Computed values

Calculations on an F atom (bonded to Ti, and to Mo of the surface; one of 3 alike) of intact adsorbed TiF4 on bare Mo(110) (coverage 0.89 per nm²) with r2SCAN+rVV10 yield a d(F–Ti) of 1.95 Å, a F–Mo bond length to the surface of 2.12 Å and a Δz above the uppermost heavy atom of the adsorbate-free surface of 2.2 Å. With LAK ΔSCF on r2SCAN geometries, we obtain for an O atom (neighbours Ga at 1.81 Å (which has 4 O), Ga at 1.96 Å (5 O), Ga at 2.00 Å (5 O)) in amorphous Ga-Zn-O with Ga:Zn = 5:1 (defect-free, quenched sample 6) (remark: not checked against measurements; a learned potential made the glass) an O 1s XPS binding energy shift vs. the mean over O atoms in the defect-free film of 0.02 eV. With r2SCAN ΔSCF on r2SCAN+rVV10 geometries, we obtain for a surface O atom (bonded to 2 La, and to Hf of the adsorbate; 0.2 Å below the adsorbate-free surface's top heavy atom) beside the adsorbed product of the step O-Hf(NMe2)3* + H2O → O-Hf(NMe2)2(OH)* + HNMe2 (earlier: Hf(NMe2)4 binds at O-H and loses NMe2 as HNMe2) on hydroxylated hexagonal La2O3(0001), with 10.0 OH per nm² (coverage 0.83 per nm²) (remark: its lab check passed, but had no case like this; one of several forms of this termination; the surface is metastable, as it has a lower form; the substrate's O line converged slowly; the product may have lower forms) an O 1s BE shift from the substrate line (initial-state part only) of 0.00 eV. With HSE06, we obtain for an O atom (bonded to 4 Hf at 2.02 to 2.19 Å; 1.9 Å from the defect's centre; 1.6 Å into the amorphous HfO2 from the interface) at an O vacancy (charge +2; 0.5 Å into the amorphous HfO2 from the interface) in a stack of amorphous HfO2 film on amorphous Al2O3 (remark: one small model of the interface; includes a wider rearrangement of the stack; atoms move off their sites) a ground-state intrinsic atomic orbital (IAO) charge on the oxygen atom of -0.71 e. With r2SCAN+rVV10, we obtain for a ferroelectric o-phase (Pca21) Hf0.5Zr0.5O2 (001) layer between two grounded N-terminated TiN (111) contacts (10 cation planes thick, ordered alloy, rock-salt TiN strained to fit the film, abrupt single-domain model, polarization counted from cubic fluorite, at the interface that the polarization points toward) (remark: not checked against measurements; an electrode reconstructed; the film reconstructed here) an areal density of contacts between hafnium in the film and titanium in the electrode of 11.4 per nm², a minimum Hf(film)–Ti(electrode) interatomic distance d_min of 3.24 Å and an average contact length d_avg from hafnium in the film to titanium in the electrode of 3.55 Å. With HSE06 at r2SCAN's lattice, we obtain for a complex of an interstitial hydrogen atom and a magnesium dopant on a boron site in c-BN (charge -2, Cs symmetry, local vibrational mode: the highest of 3, mainly a stretch of B-H) (remark: rough, as the stretch pulls hard on its neighbours) a harmonic frequency ω of 2864 1/cm. With transition-state theory on HSE06-D3(BJ)//r2SCAN+rVV10, we obtain for the etch step Br2(g) → Br (held as an anion, near the surface but with no covalent bond to it) + Br (on the site's own Si and its neighbour Si), with the surface's Si-Si (the named bond) parted (the first reaction of Br2 near the Si-Si chain bond of (*Si)(*SiH)SiBr2; once the site has reacted with 1 HBr) on Si(110) surface with each topmost Si atom bonded to one H atom (1.25 nm² cell) (remark: r2SCAN+rVV10 missed its lab check on barriers; another bond may react more easily) a log10(r/s⁻¹) for barrier crossing per vacant site from the gas at 1 Torr and 25 °C of -2.4, a log10(r/s⁻¹) for barrier crossing per vacant site from the gas at 1 Torr and 250 °C of -0.5, a log10(r/s⁻¹) for barrier crossing per vacant site from the gas at 1 Torr and 600 °C of 0.7, a log10(k/s⁻¹) for barrier crossing from the adsorbed state at 25 °C of 1.6, a log10(k/s⁻¹) for barrier crossing from the adsorbed state at 250 °C of 6.3 and a log10(k/s⁻¹) for barrier crossing from the adsorbed state at 600 °C of 8.7. Calculations on a surface O atom (bonded to Si, and to Sb of the adsorbate; 0.4 Å below the adsorbate-free surface's top heavy atom) beside the adsorbed product of the step O-H* + Sb(NMe2)3 → O-Sb(NMe2)2* + HNMe2 on α-cristobalite SiO2 (101) with silanol number α_OH = 4.9 nm⁻² (single silanols) (coverage 0.61 per nm²) with r2SCAN+rVV10 (remark: the product may have lower forms) yield a d(O–Si) of 1.61 Å and an O(surface)-Sb(adsorbate) bond distance of 1.97 Å. With DD-r2SCAN, we obtain for a complex of an oxygen vacancy defect and a nitrogen dopant on an oxygen site in baddeleyite-type HfO2 (on the O site with 4 Hf neighbours at a mean 2.20 Å and the O site with 3 Hf neighbours at a mean 2.08 Å, net spin 0 μB at charge +1 and 1 μB at charge 0) (remark: such values missed their lab check) a vertical optical emission energy, conduction band to defect, charge +1 before capture of 0.91 eV and a vertical photoionization energy for electron emission from charge state 0 of 3.34 eV. With r2SCAN, we obtain for a complex of an interstitial hydrogen atom and a zirconium dopant on an yttrium site in cubic O3Y2 [Ia-3] (charge 0, C1 symmetry, local vibrational mode: the highest of 3) a mode kinetic energy fraction on the defect H of 0.98 and a displacement angle θ relative to ⟨110⟩ (defect H) of 10 degrees. With r2SCAN, we obtain for Zn diffusion in bulk hcp Ru (remark: this method missed its lab check) an E_m of the substitutional Zn–Ru vacancy pair of 2.16 eV. Calculations on F⁻ attack on a Si(OSiH3)F2-OSiH3 cluster representing SiO2 with Si–O bond rupture in aqueous medium (4 further explicit waters, etchant at 1 mol/L, associative path) with ωB97M-V/SMD//B3LYP-D4 (remark: this method missed its lab check; in ωB97M-V/SMD it lies below a neighboring minimum, so is no barrier from that side) yield a ΔG_TS4 relative to the sum of the isolated reactants (Si-O scission, T = 25 °C) of 22.0 kJ mol⁻¹. With r2SCAN with semicore states, we obtain for an O atom (bonded to 2 In and 2 Zn at 1.94 to 2.15 Å) in a-InGaZnO (In:Ga:Zn = 2:1:2) (defect-free, quenched sample 5) (remark: such values missed their lab check; a learned potential made the glass) a nuclear quadrupole coupling constant C_Q of ¹⁷O of -1.55 MHz. With LAK on r2SCAN geometries, we obtain for an O atom (bonded to 3 In; 3.54 Å from the defect) at interstitial H (charge +1; as a hydroxyl; nearest metals In at 2.5 Å, Zn at 2.5 Å, In at 2.6 Å, In at 2.8 Å and In at 3.0 Å) in a-InGaZnO (In:Ga:Zn = 4:1:1) (remark: such values missed their lab check; a learned potential made the glass) a nuclear quadrupole coupling constant C_Q of ¹⁷O of 5.17 MHz. Calculations on a complex of a selenium dopant on an arsenic site and a nitrogen dopant on an arsenic site in zinc-blende AsGa (charge 0, spin 1/2, about Cs symmetry, nucleus: As with 4 Ga at 2.44 to 2.50 Å, 2.5 Å from the atom with the most spin, mean of 2 alike) with PBEsol on HSE06 geometries (remark: this charge is never the stable one; the cell is far too small for this state) yield an arsenic-75 quadrupolar coupling constant C_Q of 32.2 MHz and a net spin within the atom's Voronoi cell of 0.024 electrons. With r2SCAN+rVV10, we obtain for H-adsorbed β-Si3N4(10-10) (6.0 atoms/nm² added to the pristine surface) (1.32 nm² cell) (remark: a rebuilt layer, which a real surface needn't reach) a vacuum-referenced VBM of the slab's upper half of -5.28 eV and a conduction band edge of the slab's upper half on the absolute (vacuum) scale of -1.88 eV. Calculations on a complex of a carbon vacancy defect and a boron dopant on a silicon site in 4H-CSi (4H polytype, charge 0, Cs symmetry, local vibrational mode: the highest of 2, mostly of atoms other than the defect's B, in a phonon gap) with PBEsol at r2SCAN's lattice (remark: its lab check passed, but had no case like this) yield a harmonic frequency ω of 703 1/cm. With RPBE on rescaled r2SCAN geometries, we obtain for an interstitial helium atom in Si2Ti [Cmcm] (most stable site, He next to 5 Si, He taken from He gas) (remark: not checked against measurements) a solution energy without ZPE correction of 3.99 eV and an E_sol incl. r2SCAN ZPE of 4.13 eV. With PBEsol, we obtain for a perovskite cell of 8 SrZrO3 units with co-substitution of 1 Sr by Na and 1 O by F (lowest arrangement found, stress-free, space group Pm, pseudocubic axes a ≤ b ≤ c) (remark: the same calculation in r2SCAN+rVV10 missed its lab check; the cell is polar, so this may be a frozen ferroelectric's response; its force constants are noisier than usual) a soft-mode frequency along the a axis of 197 1/cm, a b-axis soft-mode frequency of 208 1/cm, a soft-mode frequency (E ∥ c) of 107 1/cm, a soft-mode fraction of the ionic dielectric constant along a of 0.18, a ratio of the soft-mode dielectric strength to the ionic permittivity along b of 0.13 and a relative contribution of the soft mode to the lattice dielectric constant along c of 0.10. With RPBE on r2SCAN geometries, we obtain for vacancy-assisted nickel migration in Al3Ru2 [I4/mmm] (on Al's site, paired with a vacancy of Al) (remark: not checked against measurements; an upper bound; activation energies built on it missed their lab check) an activation energy for migration within the (001) plane of 0.81 eV, an upper bound on the migration barrier for three-dimensional diffusion of 2.27 eV and a peak energy of the highest impurity–vacancy exchange step, measured from the most strongly bound impurity–vacancy pair of 0.35 eV. Calculations on a C atom (bonded to 3 H and N; C-N 1.45 Å) of intact adsorbed Sn(NMe2)4 on bare cubic TaN(100), distorted (coverage 0.65 per nm²) with PBEsol ΔSCF on r2SCAN+rVV10 geometries (remark: not checked against measurements; the thin slab distorts; the surface is metastable, as it has a lower form; the slab is probably too thin, so it may be 0.4 eV off; at best metastable, as a reacted form is lower; the hole is probably overscreened in this small cell; a charge-transfer final state, so the main line may lie higher) yield a Fermi-referenced carbon 1s binding energy plus the adsorbate-free surface's work function, minus the 1s binding energy of carbon bonded to 3 H and N in gaseous Sn(NMe2)4 of -0.95 eV. Calculations on the aqueous cleavage of the Cd-Se bond of Cd(OH)(H2O)2-SeH (a cluster model of CdSe) by water (3 further explicit waters, in pure water, hydrolysis) with PBE0-D3(BJ)/SMD//B3LYP-D4 (remark: this method missed its lab check; the change with temperature is unreliable; the metal has fewer neighbors than in many solids, so may react far more easily than its film; the metal may hold too few waters; ωB97M-V's barriers on metals are below measured ones) yield a log10 of the Eyring rate constant per bond (s⁻¹) in pure water at 80 °C of 3.5 and a log10 of the Eyring rate constant per bond (s⁻¹) in pure water at 160 °C of 3.8. Calculations on an O atom (neighbours Ga at 1.87 Å (which has 5 O), Zn at 1.89 Å (4 O), Zn at 1.91 Å (4 O)) in amorphous Ga-Zn oxide (Ga:Zn = 2:1) (defect-free, quenched sample 5, 1 eV broadening, energy scale calibrated to ZnO's measured peak) with LAK with a full core hole on r2SCAN geometries (remark: such values missed their lab check; a learned potential made the glass) yield a X-ray absorption onset E_onset at the O K edge (0.25 Mb criterion) of 532.05 eV, an absorption-weighted mean photon energy ⟨E⟩ at the O K edge from 528 to 548 eV of 538.73 eV, a position of the 1st of 5 absorption peaks at the O K edge of 534.0 eV, an E_peak (O K-edge XAS, 2nd of 5 peaks) of 536.5 eV, an energy of the 3rd of 5 peaks in the O K-edge XAS spectrum of 542.6 eV and an E_peak (O K-edge XAS, peak 4 of 5) of 544.9 eV. With r2SCAN, we obtain for 90° Shockley partial dislocation with an O interstitial in Ge [Fd-3m] (Burgers vector 1/6⟨112⟩, line along ⟨110⟩, glide plane (111), core structure: glide set, with the single-period reconstruction, one defect per 16.1 Å of line) (remark: this method missed its lab check in Si) a segregation energy to the dislocation for charge state 0, sign chosen so that positive means attraction of 0.90 eV. With PBEsol ΔSCF on r2SCAN+rVV10 geometries, we obtain for a surface N atom (bonded to 3 Ti, and to Zr of the adsorbate; level with the adsorbate-free surface's top heavy atom) beside the adsorbed product of the step N-H* + ZrCl4 → N-ZrCl3* + HCl on (111) face of TiN with NH filling all positions of the missing next nitrogen layer (coverage 1.08 per nm²) (remark: its lab check passed, but had no case like this; an idealized termination; the product may have lower forms) a N 1s BE (vs. E_F, one-point calibration to experiment) of 396.23 eV and a N 1s chemical shift referenced to the substrate's own N 1s line of -1.21 eV. With r2SCAN, we obtain for an O atom (bonded to 3 Ga; 3.89 Å from the defect) at an O vacancy (charge 0; the missing O was bonded to 3 Ga; nearest metals Ga at 1.4 Å, Ga at 1.8 Å, Ga at 2.2 Å, Ga at 2.8 Å and Ga at 3.0 Å) in amorphous form of Ga2O3 (remark: not checked against measurements; a learned potential made the glass; with the core hole its sign may differ) an initial-state contribution to the O 1s binding energy shift from the average over O atoms in the defect-free film of -0.10 eV and an O 1s binding energy shift in the initial-state approximation, relative to the same atom without the defect of 0.04 eV. With r2SCAN+rVV10 with HSE06 band edges, we obtain for a manganese dopant on an aluminum site in AlGaSb2 [P-4m2] (an ordered alloy, in the growth that favours it most, with chemical potentials relative to the elements of -0.6 eV for Mn and -0.48 eV for Al) (remark: not checked against measurements) an energy of formation for net charge 0 with the electron chemical potential at the VBM of 1.22 eV, an energy of formation for net charge -1 with the electron chemical potential at the VBM of 1.34 eV, an energy of formation for net charge -2 with the electron chemical potential at the VBM of 3.19 eV and a formation energy for E_F in the middle of the band gap of 0.79 eV. Calculations on an O vacancy holding one H in amorphous In-W oxide (In:W = 5:1) (Fermi level at the conduction band minimum, against ½O2 and ½H2) with r2SCAN (remark: a learned potential made the glass; not checked against measurements; single trapped electrons weren't searched, and may be lower in hybrids; some of its traps are shallow in r2SCAN, and may ionise in a larger cell) yield a standard deviation of the defect formation energy across sites (q = -1) of 0.50 eV. With HSE06 ΔSCF on r2SCAN geometries, we obtain for an O atom (of a hydroxyl; neighbours In at 2.20 Å (which has 6 O), In at 2.24 Å (5 O), In at 2.26 Å (5 O); H at 0.980 Å; 0.98 Å from the defect) at interstitial H (charge +1; as a hydroxyl; nearest metals Zn at 2.5 Å, Ga at 2.6 Å, In at 2.6 Å, In at 2.7 Å and In at 2.7 Å) in a-InGaZnO (In:Ga:Zn = 2:3:1) (remark: a learned potential made the glass; without the cell's charged background, about 0.2 eV higher per unit of positive charge) an O 1s XPS binding energy shift vs. the mean over O atoms in the defect-free film of 1.42 eV. With LAK on r2SCAN geometries, we obtain for an O atom (bonded to 1 Ga and 2 Zn; 2.67 Å from the defect) at an O vacancy holding one H (charge -1; as H on metal; the missing O was bonded to 1 Ga and 2 Zn; nearest metals Zn at 1.5 Å, Zn at 2.1 Å, Ga at 2.7 Å, Ga at 2.9 Å and Ga at 3.4 Å) in amorphous Ga-Zn oxide (Ga:Zn = 1:1) (remark: such values missed their lab check; a learned potential made the glass; metals trap two of the electrons) a nuclear quadrupole coupling constant C_Q of ¹⁷O of 4.66 MHz. With r2SCAN, we obtain for an interstitial sulfur atom in Pt [Fm-3m] (under 1 bar each of H2S and H2, if no compound forms) (remark: not checked against measurements; run without spin, though r2SCAN would give the crystal moments; the small cell strains the interstitial, raising its energy) a log₁₀ solubility of S (S/host atomic ratio) at 100 °C of -38.4, a log₁₀ solubility of S (S/host atomic ratio) at 400 °C of -22.5 and a log₁₀ solubility of S (S/host atomic ratio) at 800 °C of -15.0. Calculations on the protonolysis reaction SiH3Br(g) + H2(g) → SiH4(g) + HBr(g) with transition-state theory with Eckart tunneling on PBE0-D3(BJ)//ωB97X-D3(BJ) (remark: the same calculation in ωB97M-V missed its lab check on rates) yield a log10 of the bimolecular rate constant in cm³/(molecule·s) at 100 °C (high-pressure limit) of -40.3, a log10 of the bimolecular rate constant in cm³/(molecule·s) at 200 °C (high-pressure limit) of -34.2, a log10 of the bimolecular rate constant in cm³/(molecule·s) at 300 °C (high-pressure limit) of -30.2 and a log10 of the bimolecular rate constant in cm³/(molecule·s) at 400 °C (high-pressure limit) of -27.3.